With rev-vdW-DF2, we obtain for the band of the O-H stretch of weakly hydrogen-bonded OH bonded to Hf and Si (one mode per cell) at the reacting site after the step Hf-O-H* + HfCl4 → Hf-O-HfCl3* + HCl (earlier: HfCl4 binds at O-H and loses Cl as HCl, then H2O replaces the grafted group's Cl with OH, releasing HCl (three times)) on hydroxylated α-cristobalite SiO2(101) (single silanols, 4.9 OH/nm²) (computational cell 1.6 nm² in area) (remark: not checked against measurements; the product may have lower forms) an IR band intensity per simulation cell (electric field along the surface normal) of 0.2 km/mol.